Computed values

| Crystal | Case | Theory | Remark | Result |
|---|---|---|---|---|
| aqueous Ge-Si scission with HF as the etching species (Ge(SiH3)(OH)2-SiH3 cluster for SiGe) | 1 M etchant, 3 more waters treated explicitly, associative channel | B3LYP-D4/C-PCM | this method missed its lab check; ωB97M-V's barriers for Ge and SiGe are far above those from measured etch rates | Gibbs energy rise at 25 °C (between the two points that set ωB97M-V's barrier) 159.6 kJ/mol |
| a-HfO2 (6.7 OH/nm²) | reaction O-H* + HfI4 → O-HfI3* + HI at a full inhibitor layer of ethanol (bound by EtOH + OH* → C2H5O* + H2O; 5.9 per nm²), 1.19 nm² periodic slab model | ωB97M-V//r²SCAN+rVV10 | not checked against measurements; one patch of a glass that a learned potential made | reaction energy (from the separated reactants to the adsorbed products) -0.55 eV |
| surface step Ru(CH3)Cl3* + H* ⟶ RuCl3* + CH4* on RuAl(100) terminated by Al | - | optB88-vdW//rev-vdW-DF2 | the same calculation in rev-vdW-DF2 missed its lab check | activation barrier from the separately adsorbed reactants 0.79 eV |
| the gas-phase reaction RuCp2 + H2O → RuCp(OH) + CpH | - | transition-state theory on ωB97M-V//PBE0-D3(BJ) | not checked against measurements; the saddle lies below the separated products; the barrier from the reactants' complex may be much higher | log10 of the rate per molecule in s⁻¹ under 100 Pa of the co-reactant (200 °C) -21.1; log10 of the rate per molecule in s⁻¹ under 100 Pa of the co-reactant (300 °C) -16.8; log10 of the rate per molecule in s⁻¹ under 100 Pa of the co-reactant (400 °C) -13.7 |
| amorphous In-Ga-Zn-O (In:Ga:Zn = 3:1:2) | O atom (bonded to 3 In at 2.07 to 2.15 Å), quenched structure 5, no defects | r²SCAN with semicore states | such values missed their lab check; a learned potential made the glass | quadrupole coupling C_Q of ¹⁷O 5.03 MHz |
| Cl_i in amorphous InGaZnO4 with a low mass density of 5.24 g/cm³ | averaged over sites, EF = CBM, ½Cl2 reference | DD-PBE0 | a learned potential made the glass; not checked against measurements | formation energy (charge -1) -1.95 eV |
| bond scission of adsorbed CH3C(N)CH2O that gives CH3C(N)CHO* and H* on copper (111) | - | harmonic transition-state theory on RPBE//rev-vdW-DF2 | - | log10 of the forward rate constant in s⁻¹ (200 °C) 3.0; log10 of the forward rate constant in s⁻¹ (300 °C) 4.7; log10 of the forward rate constant in s⁻¹ (400 °C) 5.9; log10 of the backward rate constant in s⁻¹ (300 °C, per site at unit coverages) 4.4 |
| Hacac adsorbed on Si-terminated MnP-type RhSi(011) (axes b < a < c) | Hacac: acetylacetone (enol) | optB88-vdW//rev-vdW-DF2 | the same calculation in rev-vdW-DF2 missed its lab check | adsorption energy (negative if bound) -1.57 eV; formation energy (against CH4(g), H2O(g) and H2(g)) 3.66 eV |
| benzene adsorbed on amorphous Al2O3 with 7.2 OH per nm² | coverage 0.90 per nm², intact | r²SCAN+rVV10 | one small patch, and a learned potential made the glass; the surface is metastable, as it has a lower form | shortest nonbonded distance from adsorbate C to surface H 2.18 Å |
| NH3 adsorbed on bare IrO2(110) | coverage 0.83 per nm², intact | r²SCAN+rVV10 | the thin slab distorts | shortest bond from adsorbate N to surface Ir 2.07 Å; shortest hydrogen bond (N-H···O, from the adsorbate's H to the acceptor) 2.10 Å; largest change in N-H bond length on adsorption 0.015 Å |
| pristine W(110) surface | etch step HF(g) → F (on 1 W) + H (on 2 W) (HF breaking its H-F bond), in-plane supercell area: 1.13 nm2 | r²SCAN+rVV10 | not checked against measurements | activation barrier (from the adsorbed state) 0.09 eV; transition-state energy (relative to the separated reactants) -0.33 eV; reverse barrier 1.70 eV |
| Hf0.5Zr0.5O2 (Pca2₁) doped with Ce at 6.25% of the cation sublattice | biaxially strained (-3%) (111) film, single Hf15Zr15Ce2O64 SQS, coherent polarization reversal, O-crossing path through Pbcm (cation planes traversed) | PBEsol | the same calculation in r2SCAN+rVV10 missed its lab check; real films switch at far lower fields | intrinsic coercive field from the path's steepest slope (forward) 16.0 MV/cm; intrinsic coercive field from the path's steepest slope (backward) 14.5 MV/cm |